First-principles data

rev-vdW-DF2 gives CF3CO on the (211) surface of rhodium a Bader charge on the adsorbate (net) of -0.58 e, a ΔΦ_ads at an area of 1.07 nm² per adsorbate of 0.42 eV and a maximum harmonic vibrational wavenumber of the adsorbate of 1191 cm^-1.

r2SCAN+rVV10 predicts that hexafluorobutadiene adsorbed on α-cristobalite SiO2(101) with 2.4 OSiMe3 and 2.4 OH per nm² (adsorbed as the whole molecule, 0.61 per square nanometre) (remark: one of several forms of this termination; at best metastable, as a reacted form is lower in r2SCAN+rVV10) has a Bader charge on the adsorbate (net, positive for electron loss) of -0.04 e and an adsorbate-induced shift of the vacuum level of 0.14 eV.